According to PET-OMat-S (machine-learned potential), 3C-SiC has an energy relative to the R3m structure of -4.13 meV/atom.